DFT results

Calculations on Gd2(CN2)NBr [Cmmm] with DFT-HSE06 yield a theoretical band gap of 2.76 eV.
Calculations on BaMgO2 [P3121] with AMSET without the carriers' screening of phonons (r²SCAN's bands fitted to HSE06's, with spin-orbit coupling) yield a share of polar phonons in the pure crystal's scattering of electrons at 900 K of 99 %, a ratio of the best axis's peak power factor with electrons at 900 K by AMSET to the worst axis's at that doping of 1.1, a peak power factor with electrons at 900 K by AMSET along the best axis of 1.9 μW/(cm K²), a conductivity with 10¹⁹ electrons per cm³ at 900 K by AMSET of 8 S/cm and a mobility with 10¹⁹ electrons per cm³ at 900 K by AMSET of 5 cm²/(V s).
Calculations on the (20-21) surface of Sr3Fe3SbSi2O14 [P321] with r²SCAN+U+rVV10 (remark: may be polar) yield a surface energy of 1.35 J/m2.
With perturbation theory (r²SCAN), we obtain for Ca1 O7 P2 Pd1 [Imma, orthorhombic] an electronic permittivity, as AMSET was given it of 3.3.
With DFT-r2SCAN, we obtain for Sm5 Zn1 [C2/m, monoclinic] (remark: 4f moments left out) a net magnetic moment of 0.00 μB/atom.
With an optimally tuned hybrid (PBE-based), we obtain for TlCaZrF7 [Cmcm] a tuned share of exact exchange at short range of 66.6 % and a spread of the Wannier function that it's tuned on of 1.86 Å².
Calculations on layered hexagonal MgMoN<sub>2</sub> with r²SCAN, without spin-orbit coupling, over all directions yield a mean electron effective mass of 0.64 m_e.
With HSE06, on the structure from r²SCAN+U, we obtain for LiMnVO4 [Cmcm] an electronic permittivity of 3.99.